## metal–insulator–metal stack (P42/nmc ZrO2 (100) film, TaN (111) electrodes with Ta termination, short-circuited), 8 cation planes, film clamped to the polar phase's lattice, pseudocubic indices, fourfold axis in-plane along the polar phase's long axis, rock-salt TaN strained to the film, abrupt single-domain model
RPBE on r2SCAN+rVV10 geometries results
remark: not checked against measurements; an electrode reconstructed; an electrode reconstructed in the reference capacitor
energy relative to the same capacitor with a polar film: 23 meV per formula unit

## Mg3CdTe4 (No. 215), substitutional Sn impurity at the Te site, ordered phase of the alloy, optimal growth conditions for incorporation, chemical potentials of 0 eV (Sn) and -1.03 eV (Te) relative to their elemental references
r2SCAN+rVV10 with HSE06 band edges results
remark: not checked against measurements
formation energy with Fermi level in mid gap: 2.60 eV

## elemental silicon, interstitial Be atom, charge +1, spin 1/2, about D3d symmetry, nucleus: Si with 4 Si at 2.35 to 2.36 Å, 5.25 Å from the atom with the most spin, mean of 6 alike
PBEsol on HSE06 geometries results
net spin on the atom (in its Voronoi cell): 0.006 electrons

## gas-phase oxidative addition WCp2 + HF → WHCp2F
ωB97X-D3(BJ) results
Hirshfeld charge on the W in the product: 0.32 e

## zircon (ZrSiO4), interstitial F atom, at the lowest point of the migration energy curve
hybrid DFT (HSE06) results
remark: a rival form or path lies close; not checked against measurements
lowest principal value of the elastic dipole (positive if it expands the crystal) (charge +1, Fermi level at the valence band top): 4.0 eV
middle principal value of the elastic dipole (positive if it expands the crystal) (charge +1, Fermi level at the valence band top): 16.6 eV
highest principal value of the elastic dipole (positive if it expands the crystal) (charge +1, Fermi level at the valence band top): 20.3 eV

## InGaZnO4 (amorphous, 6.9 surface OH per nm²), O atom (in C6H17HfN2O; bonded to H and Hf) of the adsorbed product of the step O-Hf(NEtMe)3* + H2O → O-Hf(NEtMe)2(OH)* + HNEtMe (earlier: Hf(NEtMe)4 binds at O-H and loses NEtMe as HNEtMe), adsorbate coverage of 0.86 per nm²
HSE06 ΔSCF on r2SCAN+rVV10 geometries results
remark: its lab check passed, but had no case like this; one small patch, and a learned potential made the glass; the surface is metastable, as it has a lower form; the product may have lower forms
core-level O 1s binding energy (from the vacuum level of the adsorbate-free surface, calibrated to one measured line): 535.87 eV
core-level O 1s binding-energy shift (relative to the substrate's own line): 1.33 eV

## gallium zinc oxide (amorphous, 1 Ga per 1 Zn), Ga atom (neighbours O at 1.81, 1.88, 1.89, 2.04 and 2.08 Å; nearest metal Ga at 2.87 Å; 4.92 Å from the defect) at an O vacancy holding one H (charge 0; as H on metal; the missing O was bonded to 2 Ga and 1 Zn; nearest metals Ga at 1.7 Å, Ga at 1.9 Å, Zn at 2.3 Å, Zn at 3.0 Å and Zn at 3.3 Å)
LAK on r2SCAN geometries results
remark: a learned potential made the glass; it may ionize in a larger cell; this form is never the stable one in HSE06
net s spin on the atom (in its PAW sphere): 0.008 electrons
net p spin on the atom (in its PAW sphere): 0.006 electrons
net d spin on the atom (in its PAW sphere): 0.001 electrons

## film of HfO2 on SiO2-covered Si(110), O atom (bonded to 2 Hf at 1.89 to 2.06 Å with an angle of 132°; 3.4 Å from the defect's centre; 3.2 Å into the amorphous HfO2 from the SiO2/HfO2 interface nearest the channel's lower face) at interstitial H (charge -1; 3.7 Å into the amorphous HfO2 from the SiO2/HfO2 interface nearest the channel's lower face) in a stack
PBEsol ΔSCF on HSE06 geometries results
remark: atoms' shifts narrowly missed their lab check; one small model of the interface; includes a wider rearrangement of the stack; includes this model's interface dipole
core-level O 1s binding-energy shift (relative to the mean line inside the amorphous SiO2 on the channel's upper face without the defect): -2.62 eV
initial-state part of the O 1s shift (relative to the mean line inside the amorphous SiO2 on the channel's upper face without the defect): -1.36 eV
final-state (screening) part of the O 1s shift (relative to the mean line inside the amorphous SiO2 on the channel's upper face without the defect): -1.26 eV

## β-Si3N4(0001) slab whose surface carries 6.0 F atoms and 6.0 NH species per nm², top Si atom (originally bonded to 3 N and 1 F) carrying 1 dmae (the surface has 1 F fewer; dmae = 2-dimethylaminoethoxide), surface unit cell of 1.50 nm²
r2SCAN+rVV10 results
Bader charge of the Si atom: 3.25 e
total Bader charge of the ligands: -0.80 e
outward displacement of the Si atom: 0.02 Å
length of the Si atom's shortest bond to the surface: 1.70 Å
number of the Si atom's remaining bonds to the surface: 3

## amorphous In-Ga-Zn oxide (In:Ga:Zn = 4:1:1), O atom (bonded to 4 In; 2.71 Å from the defect) at an O vacancy holding one H (charge -1; as H on metal; the missing O was bonded to 4 In; nearest metals In at 1.8 Å, In at 2.1 Å, In at 2.5 Å, In at 2.5 Å and Ga at 3.4 Å)
DFT (r2SCAN) results
remark: such values missed their lab check; a learned potential made the glass; it may ionize in a larger cell; metals trap two of the electrons, and in HSE06 such forms are almost never as stable as charge +1; the sign means little, as η is near 1
quadrupole coupling C_Q of ¹⁷O: -2.49 MHz
field-gradient asymmetry η: 0.92

## bare W(110) surface, one impact of a neutral 5 eV H atom, projectile launched perpendicular to the surface, aimed to miss top-layer tungsten by 0.87 Å and tungsten 2.1 Å deep by 0.84 Å, 0 K substrate, depths taken from the highest host atom, negative above it
r2SCAN molecular dynamics results
remark: one trajectory, not a mean; leaves out the loss to the electrons, which may be larger
kinetic energy of the projectile (at 9.5 fs): 6.16 eV
kinetic energy of the projectile (at 11.5 fs): 4.68 eV
kinetic energy of the projectile (at 16.7 fs): 7.03 eV
kinetic energy of the projectile (at 21.9 fs): 6.23 eV
kinetic energy of the projectile (at 29.7 fs): 5.08 eV
kinetic energy of the projectile (at 35.8 fs): 4.91 eV

## tetragonal SrTiO3 (I4/mcm), Al on Ti's site next to interstitial H, charge 0, atom: Sr with 1 H at 2.40 Å and 12 O at 2.57 to 3.00 Å, 2.4 Å from the defect
DFT (r2SCAN) results
Bader charge of Sr (ground state): 1.61 e
change in the Bader charge of Sr (from the perfect crystal): -0.02 e